Calculated properties

Within PET-OMat-S (machine-learned potential), a Se_Cl center in rhombohedral ClMg₂P [R3m] (under +1.2% of biaxial strain in the (0001) plane (on the ordered crystal's own axes), 1 in 7) is found to have an energy of substitution of 0.7 eV.
Within PBE, a Si_As center in tetragonal AsKNa₂O₄ [I4̄2m] (1 in 4) (remark: doubtful: it includes the strain energy of another functional's geometry) is found to have an energy of substitution of -2.0 eV.
Cl substituting for S (next to 3 W) in MoWS4 [P-6m2] (1 in 16) was studied in PBE (remark: doubtful: it includes the strain energy of another functional's geometry), where its energy of substitution equals 1.5 eV.
Within WC, an In_Mg center in periclase (magnesium oxide) (1 in 16) (remark: doubtful: it includes the strain energy of another functional's geometry) is found to have an energy of substitution of 5.4 eV.
Pd substituting for Ir in IrSi [P213] (1 in 16) was studied in r2SCAN (remark: doubtful), where its energy of substitution equals 0.2 eV.
Cd substituting for Ga (site 2 of 2) in In2GaSe3 [P1] (1 in 6) was studied in MACE-MPA-0+D3(BJ) (machine-learned potential), where its energy of substitution equals 0.7 eV.
Br substituting for S in TaMoSSe3 [P3m1] (1 in 4) was studied in r2SCAN (remark: doubtful: it includes the strain energy of another functional's geometry), where its energy of substitution equals 0.9 eV.
A C_N center (site 3 of 3) in monoclinic N₅Nb₂Ti₃ [C2/m] (1 in 15) was studied in r2SCAN (remark: doubtful: it includes the strain energy of another functional's geometry), where its energy of substitution equals 1.3 eV.